OFR2 run on tetragonal SnPt6Ta (space group P4/mmm, #123) finished: theoretical band gap = 0.0 eV
r2SCAN meta-GGA run on monoclinic Mg3Cd3SSe5 (space group Cm, #8) finished: hole mass (harmonic mean over directions) = 0.523 m_e
HSE06 hybrid DFT run on tetragonal SnCa2O4 (space group I4/mmm, #139) finished: density = 4.540 g/cm³, mean distance to the nearest neighbour = 2.064 Å, lattice constant a = 4.009 Å, lattice constant c = 11.97 Å, mean distance from the Ca site to its 9 nearest neighbours = 2.695 Å
DFT (PBEsol) run on triclinic Nb12Li7N24 (space group P-1, #2) finished: elastic Debye temperature = 432.5 K